First-principles data

formula; symmetry; case; theory; result
AgAlSnTe4; I-4; -; r2SCAN; "cell parameter a 6.328 angstrom; unit-cell parameter c 11.88 angstrom; density 5.335 g/cm³; mean nearest-neighbor separation 2.685 angstrom; mean Te–neighbor distance (3 nearest neighbors) 2.744 angstrom"
AgSnGaF6; P312; under 15 GPa pressure; r2SCAN; "cell parameter a 5.682 angstrom; unit-cell parameter c 4.007 angstrom; density 6.081 g/cm³; mean nearest-neighbor separation 1.964 angstrom; min. Sn–1NN distance 2.293 angstrom; longest Sn bond length in the first coordination shell 2.293 angstrom"